* Ca2PdGa5 (space group Cmcm): r2SCAN mean Bader charge (Ca) 1.39 e, mean Bader charge (Pd) -1.12 e, mean Bader charge (Ga) -0.33 e